Calculated properties

Q: What does GGA-PBEsol give for Sr4Ir4AlCdSi2 (I4mm)?
A: The lowest optical phonon at the zone centre (negative if imaginary) is 71.60 cm⁻¹.

Task: estimate the r²SCAN result for Na3Sr2CaAsSb2 (Amm2).
Answer: volume 29.4 Å³ per atom

Task: estimate the DFT-LDA result for NbO (Pm-3m).
Answer: density of states within about 0.2 eV of the Fermi level 0.394 states/eV per atom

Q: What does optPBE-vdW give for BiSnSbTe4 (R3m)?
A: The calculated smallest direct gap is 0.391 eV.

Q: What does HSE give for HfPdCuIn (F-43m)?
A: The lowest optical phonon at the zone centre (negative if imaginary) is 113.9 cm⁻¹.

Q: What does GGA-PBEsol give for CdSiP2 (I-42d) (+2% biaxial strain in the (100) plane, other dimensions held) (remark: without LO-TO splitting)?
A: The highest zone-center phonon is 449 cm⁻¹.

Task: estimate the HSE result for ZnScInSSe3 (P1).
Answer: mean distance from Sc to its 4 nearest neighbours 2.550 Å

Q: What does PET-OMat-S (machine-learned potential) give for CrNi3Zn2 (P4/mmm)?
A: The volume is 11.7 Å³ per atom.

Task: estimate the LDA (VWN) result for VSe2 (P63/mmc) (on the lattice of VS2).
Answer: magnetic moment 0.00 μB per atom

Task: estimate the PET-OMAD-S (machine-learned potential) result for Ti6AuPd (Pm-3).
Answer: formation energy -0.39 eV per atom

Q: What does MACE-MPA-0 (machine-learned potential) give for In2BiSbS6 (Pmn21) (+1.5% biaxial strain in the (100) plane, other dimensions held) (remark: without LO-TO splitting)?
A: The highest zone-center phonon is 332 cm⁻¹.

Q: What does HSE give for magnesite (MgCO3)?
A: The calculated smallest direct gap is 7.627 eV.

Task: estimate the HSE12 result for MnGa2Sn6 (P-62m) (remark: not the ground state; doubtful).
Answer: spin polarisation near the Fermi level -15.07 %

Task: estimate the r2SCAN+rVV10 result for RbFeS2 (C2/c).
Answer: magnetic moment 0.00 μB per atom

Q: What does r²SCAN give for Pb4STe3 (C2/m) (uniaxial strain ε = +1.5% along [010]) (remark: without LO-TO splitting)?
A: The highest zone-center phonon is 152 cm⁻¹.

Task: estimate the r2SCAN+D4 result for CsCu2BiCl6 (R-3) (uniaxial strain ε = -3% along [0001]).
Answer: volume 32.5 Å³ per atom

Q: What does GGA-PBEsol give for Au3Ag2In (P-6m2) (+0.75% shear deformation between [11-20] and [0001]) (remark: without LO-TO splitting)?
A: The highest zone-center phonon is 168 cm⁻¹.

Q: What does GGA-PBEsol give for MoNiSi2 (P4/nmm) (remark: doubtful)?
A: The phonon-limited resistivity at 300 K is 33.1 μΩ cm.

Task: estimate the GGA-PBEsol result for BaPtZn2Ge (I4mm) (remark: without LO-TO splitting).
Answer: highest zone-center phonon 188 cm⁻¹

Task: estimate the GGA-PBEsol result for YZr3 (P6_3/mmc).
Answer: volume 24.1 Å³ per atom

Task: estimate the SG4 result for MgSc2In (P4/mmm).
Answer: resistivity times mean free path, ρλ (mean over directions) 16.37 10⁻¹⁶ Ω m², resistivity times mean free path, ρλ (in the basal plane) 14.97 10⁻¹⁶ Ω m², resistivity times mean free path, ρλ (along c) 20.12 10⁻¹⁶ Ω m², Poisson's ratio (Hill average) 0.249, longitudinal speed of sound in a polycrystal 5.134 km/s and transverse speed of sound in a polycrystal 2.967 km/s

Q: What does r2SCAN+D3(BJ) give for FeS (P4/nmm) (+2% strain along the [100] axis, no transverse cell relaxation)?
A: The density of states within about 0.2 eV of the Fermi level is 0.444 states/eV per atom, the mean Fermi velocity is 3.545 10⁵ m/s, the energy relative to the unstrained cell is 3.254 meV/atom and the uniaxial stress, positive in tension is 3.371 GPa.

Q: What does PET-MAD-S 1.6 (machine-learned potential) give for TaC2 (P6/mmm) (remark: doubtful: it relaxed to a cell whose proportions differ from the given one's by over 8%)?
A: The formation energy is 1.29 eV per atom.

Task: estimate the r²SCAN result for PbZn3Te4 (P-43m) (remark: doubtful: the gap is so narrow that the bands may be inverted).
Answer: electron effective mass 0.16 electron masses